Computed values

Q: What does HSE06 give for LiPbCoH6 (No. 156) (remark: doubtful: it includes the strain energy of another functional's geometry)?
A: The formation energy is -0.02 eV/atom.

Q: What does PBEsol give for Fe2Pt2Ni3 (Cmmm)?
A: The density of states within about 0.2 eV of the Fermi level is 1.215 states/eV per atom, the spin polarisation near the Fermi level is -41.83 % and the largest spin moment on one atom is 2.564 μB.

Q: What does PBEsol give for FrKNaBi (No. 164) (keeping the FrKNaSb lattice)?
A: The elastic constant C44 is 8.33 GPa, the Poisson's ratio (Hill average) is 0.259, the longitudinal speed of sound in a polycrystal is 2.225 km/s, the transverse speed of sound in a polycrystal is 1.269 km/s and the elastic Debye temperature is 121.1 K.

Q: What does AM05 give for La3RuPb (No. 221) (keeping the La3RuSn lattice)?
A: The density of states within about 0.2 eV of the Fermi level is 0.618 states/eV per atom.